Simulation summary

rhombohedral RbGeI3; r2SCAN+rVV10; maximum thickness-shear electromechanical coupling coefficient k²: 18.2 %